Q: What does r2SCAN+rVV10 give for trigonal CoGaSe3 in #164?
A: The net magnetic moment μ is 0.00 Bohr magnetons per atom.